First-principles data

Compound, Symmetry, Functional, Remark, Average electron effective mass [m₀]
Bi3AsO4F4, P1, LDA, doubtful, 0.66
MgIn2GeN4, I-42m, PBEsol, -, 0.11
tetragonal Pb4S2SeTe, "P4mm, tetragonal", HSE06, -, 0.72
monoclinic Ag3ZrF7, "Cm, monoclinic", r2SCAN+D3(BJ)+SOC, -, 0.69
BaGeF6, Fm-3m, r2SCAN, -, 0.63
Fr2Na3BrCl4, Cm, r2SCAN, -, 0.37
monoclinic Hf2ZrS2Se4, "C2/m, monoclinic", mBJ, doubtful, 0.60
monoclinic Be2Zn2STe3, "Pm, monoclinic", WC, -, 0.18
tetragonal Ag2HgSnSe4, "I-42m, tetragonal", HSE06, -, 0.05
rhombohedral Ca2HgZnSe4, "R3m, rhombohedral", LDA, -, 0.12
NaCd2AlSe3S, Cm, mTASK, -, 0.24
trigonal CdHgMg4S6, "P3m1, trigonal", r2SCAN, -, 0.26
orthorhombic CaZr2SeO8, "Cmmm, orthorhombic", HISS, -, 0.73
Ag2AuTlTiTe4, P-42m, optB88-vdW, -, 1.21
tetragonal SrGeN2, "I-42d, tetragonal", GLLB-SC, -, 0.33
monoclinic Sr2TlInCl2Br4, "Pm, monoclinic", WC, -, 0.85
rhombohedral Sr2AuO2Br, "R-3m, rhombohedral", WC, -, 0.65
tetragonal ScInN2, "P4/nmm, tetragonal", LDA (VWN), -, 0.30
NaLiCdSnTe4, I-4, r2SCAN, doubtful, 0.67
Pb2Mn2S3Te, Pm, r2SCAN, not the ground state; doubtful, 0.94
trigonal AgCaScF6, "P3, trigonal", MVS, -, 0.71
Al2TeSe, R3m, r2SCAN+D3(BJ), -, 0.44
LiInZrSe3, P21/m, r2SCAN+rVV10, -, 0.89
orthorhombic CaHAs, "Pnma, orthorhombic", PBEsol, -, 0.46
AlB2N2P, I-4m2, MS2, -, 0.36
monoclinic Cs2InGaSe4, "C2, monoclinic", r2SCAN+SOC, -, 0.31
monoclinic CaAgInSe3, "Cm, monoclinic", LDA, doubtful: the gap is so narrow that the bands may be inverted, 0.11
cubic Mg6HfO8, "Fm-3m, cubic", mBJ, -, 0.44
tetragonal BSi2As, "I-42d, tetragonal", r2SCAN, doubtful: the gap is so narrow that the bands may be inverted, 0.29
triclinic MnAl2S2Se2, "P1, triclinic", PBEsol, -, 1.15
rhombohedral RbClF6, "R-3m, rhombohedral", r2SCAN+D3(BJ)-ATM, doubtful, 2.87
CsNaMg2As2, P4mm, optB88-vdW, -, 0.13